Simulation summary

Ta₂O₂Cl₅ (C2/m, monoclinic)
functional: DFT-HSE06
calculated band-gap energy: 1.94 eV

chalcopyrite ZnSiP₂
functional: DFT-HSE06
calculated band-gap energy: 1.97 eV
measured: band gap 2.07 eV (chalcopyrite)

U₂Ni₂Bi (P4/mbm, tetragonal)
functional: DFT-r2SCAN
calculated band-gap energy: 0.00 eV

LuAg₂Zn (Fm3̄m, cubic)
functional: DFT-r2SCAN
calculated band-gap energy: 0.00 eV

CoNi₂B₃ (Cmcm, orthorhombic)
functional: DFT-r2SCAN
calculated band-gap energy: 0.00 eV

NH₃SO₂ (C2, monoclinic)
functional: r²SCAN+D4
calculated band-gap energy: 4.21 eV

InNbI8 (Cmcm)
functional: r²SCAN+rVV10
calculated band-gap energy: 0.97 eV

TlNO₃ (Pnma, orthorhombic)
functional: DFT-HSE06
calculated band-gap energy: 4.73 eV